{"formula": "beta-Si3N4", "case": "interstitial rhodium atom (Rh_i), total spin moment of 2 μB in the +1 charge state and 1 μB in the 0 charge state", "xc": "r²SCAN", "remark": "such values missed their lab check", "emission width at 0 K (electron capture at charge +1) [eV]": 0.43, "emission width at 0 K (hole capture at charge 0) [eV]": 0.51}
{"formula": "amorphous SiO2 with a methylated surface, used as a model of SiOCH, having 2.8 Si-CH3 and 1.4 OH per square nanometer", "case": "reaction C-H* + RuO4 → C-(RuO4·H)* at a full inhibitor layer of butylphosphonic acid (bound by BuPO3H2 + OH* → PC4H10O3* + H2O; 0.7 per nm²), 1.45 nm² surface unit cell, gas-phase pressure of 10 Pa", "xc": "transition-state theory on r²SCAN+rVV10", "remark": "not checked against measurements; one patch of a glass that a learned potential made; the slab may have a lower form; with estimated vibrations", "log10 of the prefactor of the reaction from the adsorbed state in s⁻¹ (250 °C)": 11.9, "log10 of the rate constant of the reaction from the adsorbed state in s⁻¹ (250 °C)": 0.4}
{"formula": "porous carbon-doped oxide (SiCOH) with a methyl-to-silicon ratio of 2:3 (Si27C18O45H54 supercell)", "case": "reaction Si-O + HF → Si-F + H-O of one molecule with one Si-O bond, attack on Si bonded to 3 O and 1 C, cleaving one typical 1.63 Å bond to O that bridges 2 Si at 133°", "xc": "r²SCAN+rVV10", "remark": "not checked against measurements; the glass is a bond-switching model", "energy of the molecule beside the bond before it reacts (relative to the free gas and the empty glass) [eV]": -0.46}
{"formula": "amorphous In-Ga-Zn-O (In:Ga:Zn = 2:1:1)", "case": "Ga atom (bonded to 4 O; 3.83 Å from the defect) at an O vacancy holding one H (charge +1; as H on metal; the missing O was bonded to 2 In and 2 Zn; nearest metals Zn at 2.0 Å, In at 2.2 Å, In at 2.2 Å, Zn at 2.5 Å and Zn at 3.5 Å)", "xc": "r²SCAN", "remark": "not checked against measurements; a learned potential made the glass; without the cell's charged background, about 0.2 eV higher per unit of positive charge; with the core hole its sign may differ", "initial-state Ga 1s binding-energy shift (relative to its element's mean in the defect-free film) [eV]": 0.05, "initial-state Ga 1s binding-energy shift (relative to the same atom without the defect) [eV]": 0.11}
{"formula": "the reaction RuCl4* → RuCl3* + Cl* on Ru/Si-terminated CsCl-type RuSi(110)", "xc": "optB88-vdW//rev-vdW-DF2", "remark": "the same calculation in rev-vdW-DF2 missed its lab check; further bonds break past the saddle", "activation barrier from the adsorbed reactant [eV]": 0.39, "energy of the transition state relative to the gas-phase reactant [eV]": -3.88}
{"formula": "clean (0001) surface of ruthenium", "case": "reaction Mo(C6H6)2 → C12H11Mo* + H* (by C-H scission), 1.01 nm² surface unit cell, gas-phase pressure of 10 Pa", "xc": "transition-state theory on rev-vdW-DF2//r²SCAN+rVV10", "remark": "this method missed its lab check on sticking probabilities; a structure isn't fully relaxed; crowded by its periodic images", "log10 of the reaction probability per collision (250 °C)": 0.0}
{"formula": "In in place of one Ru atom 1.3 Å below the Al-terminated RuAl(100) surface", "xc": "rev-vdW-DF2", "height of In above the clean surface's top atoms [Å]": -1.33, "displacement of In from the lattice site [Å]": 0.08, "distance from In to the nearest Al [Å]": 2.75, "distance from In to the nearest Ru [Å]": 2.88, "Bader charge of In [e]": -0.31, "largest displacement of a host atom [Å]": 0.33}
{"formula": "single Ag adatom on free-standing pristine monolayer h-BN under 2% biaxial tensile strain", "xc": "rev-vdW-DF2 on r²SCAN+rVV10 geometries", "remark": "the same calculation in r2SCAN+rVV10 missed its lab check", "binding energy (at its deepest site, against the free atom, positive if bound) [eV]": 0.19, "energy relative to the free atom (at the transition state for passing through) [eV]": 8.38}
{"formula": "gaseous Zr(tBu)Cl3", "case": "name: (tert-butyl)trichlorozirconium", "xc": "ωB97M-V without VV10//ωB97X-D3(BJ)", "remark": "not checked against measurements", "mean static electronic polarizability [Å³]": 20.0}
{"formula": "amorphous indium zinc oxide with an atomic In:Zn ratio of 2:1", "case": "In atom (bonded to 5 O; 2.77 Å from the defect) at an O vacancy holding two H (charge 0; as two H on metals; the missing O was bonded to 4 In; nearest metals In at 2.1 Å, In at 2.2 Å, In at 2.7 Å, In at 3.0 Å and In at 3.5 Å)", "xc": "LAK on r²SCAN geometries", "remark": "such values missed their lab check, which had only other elements; a learned potential made the glass; the structure isn't a minimum in HSE06", "quadrupole coupling C_Q of ¹¹⁵In [MHz]": 116}
{"formula": "gas-phase dissociative electron attachment e⁻ + Mg(SMe)2 → Mg(SMe) + SMe⁻", "xc": "r²SCAN-D4//ωB97X-D3(BJ)", "remark": "not checked against measurements", "thermochemical threshold energy at 0 K [eV]": 1.34}
{"formula": "gaseous MoCp⁻", "case": "septet, anion of: (cyclopentadienyl)molybdenum", "xc": "ωB97X-D3(BJ)", "Hirshfeld charge on the Mo atom [e]": -0.41, "Hirshfeld charge on the cyclopentadienyl ligand [e]": -0.59, "Hirshfeld spin population on the Mo atom": 5.53, "Hirshfeld spin population on the cyclopentadienyl ligand": 0.47}